Simulation summary

[RPBE ΔSCF on r2SCAN+rVV10 geometries] bare W(110) slab, surface W atom (bonded to 10 W, and to S of the adsorbate; level with the adsorbate-free surface's top heavy atom; one of 2 alike) beside reacted BuSH (split into C4H9S (on W) and H (on W)), coverage 0.88 × 10¹⁴ cm⁻² (remark: its lab check passed, but had no case like this; other products may be lower): binding energy Eb of the tungsten 4f7/2 level with respect to the Fermi energy after calibration to one experimental line = 31.19 eV, W 4f7/2 BE shift from the substrate signal = -0.20 eV
[LAK ΔSCF on r2SCAN geometries] W(110)–monoclinic HfO2(010)–W(110) junction with O added at an areal density of 5.6 nm⁻², W atom (bonded to 3 O at 2.11 to 2.46 Å and 7 W at 2.65 to 3.23 Å; in the electrode's outer plane) in a stack (remark: atoms' shifts narrowly missed their lab check; one small model of the interface): binding energy of the tungsten 4f7/2 core level from the Fermi energy, calibrated using one experimental line = 31.74 eV, W 4f core-level shift relative to the mean binding energy inside the electrode = 0.58 eV
[HSE06 ΔSCF on r2SCAN+rVV10 geometries] amorphous Al2O3 surface at a coverage of 7.2 OH per nm², W atom (in C12H31N4W; bonded to 4 N, and to O of the surface) of reacted W(NtBu)2(NMe2)2 (turned into C12H31N4W (with H from the slab, on O)), coverage 0.45 × 10¹⁴ cm⁻² (remark: its lab check passed, but had no case like this; one small patch, and a learned potential made the glass; the surface is metastable, as it has a lower form; its calibration, in a metal, may not carry over; other products may be lower; less sure for a transition metal in a compound): W 4f7/2 binding energy (referenced to the vacuum level of the adsorbate-free surface, calibrated to one measured line) = 39.26 eV
[PBEsol ΔSCF on r2SCAN+rVV10 geometries] bare tetragonal W2N(001), of the β-Mo2N type, surface W atom (bonded to 2 N; 0.4 Å below the surface's top heavy atom; one of 8 alike) (remark: its lab check passed, but had no case like this; the surface is metastable, as it has a lower form; its calibration, in a metal, may not carry over): binding energy Eb of the tungsten 4f7/2 level with respect to the Fermi energy after calibration to one experimental line = 31.69 eV
[PBEsol ΔSCF on r2SCAN+rVV10 geometries] amorphous SiO2 with 4.1 OH per nm², W atom (in F5W; bonded to 5 F, and to O of the surface) of reacted WF6 (split into F5W (on O) and F (on Si)), coverage 0.69 per nm² (remark: its lab check passed, but had no case like this; one small patch, and a learned potential made the glass; the surface is metastable, as it has a lower form; its calibration, in a metal, may not carry over; other products may be lower; less sure, as electrons probably drifted into a level that the hole pulls down; functionals disagree widely; less sure for a transition metal in a compound): W 4f7/2 binding energy (referenced to the vacuum level of the adsorbate-free surface, calibrated to one measured line) = 43.48 eV
[HSE06 ΔSCF on HSE06+D3(BJ) geometries] amorphous HfO2 on single-layer WSe2, mean line of the regular W atoms inside the monolayer WSe2 in a stack (remark: one small model of the interface): core-level W 4f7/2 binding energy (from the valence band maximum of monolayer WSe2, calibrated to one measured line) = 31.66 eV
[r2SCAN ΔSCF on r2SCAN+rVV10 geometries] bare Al(111), W atom (in F5W; bonded to 5 F, and to 2 Al of the surface) of reacted WF6 (split into F5W (on Al) and F (on Al)), coverage 0.91 per nm² (remark: its lab check passed, but had no case like this; its calibration, in a metal, may not carry over; other products may be lower; less sure for a transition metal in a compound): binding energy Eb of the tungsten 4f7/2 level with respect to the Fermi energy after calibration to one experimental line = 32.99 eV
[r2SCAN ΔSCF on r2SCAN+rVV10 geometries] bare Ru(0001) slab, W atom (in Cl3OW; bonded to O and 3 Cl, and to 2 Ru of the surface) of reacted WOCl4 (split into Cl3OW (on Ru) and Cl (on Ru)), coverage 0.99 × 10¹⁴ cm⁻² (remark: its lab check passed, but had no case like this; its calibration, in a metal, may not carry over; other products may be lower; less sure for a transition metal in a compound): binding energy Eb of the tungsten 4f7/2 level with respect to the Fermi energy after calibration to one experimental line = 32.71 eV